Computed values

DD-PBE0 on HSE06 geometries run on hexagonal La2O3, Ni_La center, charge 0, spin 3/2, about C3v symmetry, nucleus: Ni with 4 O at 1.86 to 1.94 Å, part of the defect and with the most spin (remark: transition-metal guests' couplings missed their lab check; the orbital term is left out, and may be large) finished: b(⁶¹Ni) (A∥ = a_iso + 2b) = 20.8 MHz
PBEsol on HSE06 geometries run on MgO in Fm-3m, Ni on Mg's site, charge +1, spin 1/2, about D4h symmetry, nucleus: Ni with 6 O at 1.94 to 2.13 Å, part of the defect and with the most spin (remark: transition-metal guests' couplings missed their lab check; the orbital term is left out, and may be large) finished: b(⁶¹Ni) (A∥ = a_iso + 2b) = -66.0 MHz
PBEsol on HSE06 geometries run on antiferrodistortive TiSrO3, Ni_Ti center, charge -1, spin 1/2, about C1 symmetry, nucleus: Ni with 6 O at 1.90 to 2.06 Å, part of the defect and with the most spin (remark: transition-metal guests' couplings missed their lab check; some of the distortion may be the host's own; the orbital term is left out, and may be large) finished: b(⁶¹Ni) (A∥ = a_iso + 2b) = -66.2 MHz